DFT results

tetragonal cadmium manganite (space group I4$_1$/amd) by r2SCAN+U → field gradient Vzz (Cd) -5.52 ×10²¹ V/m², field gradient's asymmetry (Cd) 0.19, field gradient Vzz (Mn) -2.93 ×10²¹ V/m², field gradient's asymmetry (Mn) 0.57, quadrupole coupling size (Mn) 23.4 MHz, highest NQR line (Mn) 6.64 MHz
Mn3In2Br8 (space group C2/m) by r2SCAN+U+rVV10 → volume 31.3 Å³/atom
tetragonal Ta$_4$CoGe (space group P4/mcc) by r²SCAN → bulk modulus 222 GPa
Ba7Cu3H17 (space group P31c) by HSE06 → computed band gap 2.43 eV
rhombohedral AuIn$_2$Ga (space group R3m) by r²SCAN → states at the Fermi level per eV per atom of its element (Au 5d) 0.068, states at the Fermi level per eV per atom of its element (In 5s) 0.078, states at the Fermi level per eV per atom of its element (In 5p) 0.31, states at the Fermi level per eV per atom of its element (Ga 4s) 0.092, states at the Fermi level per eV per atom of its element (Ga 4p) 0.31
orthorhombic Y$_2$Pa$_2$Se$_7$ (space group Imm2) by r²SCAN → volume 24.6 Å³/atom
monoclinic K$_2$PuS$_3$ (space group C2/m) by r2SCAN+rVV10 → hole mass (along b) 1.8 m_e, hole mass (at 9° from a) 6.8 m_e, hole mass (at 9° from the normal to the ab plane) 13 m_e
orthorhombic calcium zirconium oxide (space group Cmcm) by r²SCAN → mean electron effective mass 0.83 m_e
rhombohedral AgAu$_4$Zn$_{10}$ (space group R$\bar{3}$m) by r²SCAN → field gradient Vzz (Ag) 8.70 ×10²¹ V/m², field gradient's asymmetry (Ag) 0.00
trigonal manganese diiodide (space group P$\bar{3}$m1) by r2SCAN+U+rVV10 → mean Bader charge (Mn) 1.21 e, mean Bader charge (I) -0.61 e
monoclinic Sc$_4$Si$_2$C (space group C2/m) by r²SCAN → nearest neighbours (Sc–C) 2.25 Å, nearest neighbours (Si–Si) 2.36 Å
SmNi2Ge2 (space group No. 139) by r²SCAN → states at the Fermi level 0.63 per eV per atom
TaWGe (space group P-62m) by r²SCAN → interband ε2 (3 eV) 22, interband ε2 (5 eV) 12
orthorhombic HfGa$_2$Al$_8$ (space group Immm) by r²SCAN → shear modulus 38.9 GPa, Young's modulus 102 GPa, Poisson ratio 0.31, density 4.62 g/cm³, hydrostatic bulk modulus 88.1 GPa, universal anisotropy index 0.47
cubic ErVF$_6$ (space group Fm$\bar{3}$m) by r2SCAN+U → volume 17.0 Å³/atom
tetragonal Pd$_2$TiGe (space group I4/mmm) by HSE06 → computed band gap 0.00 eV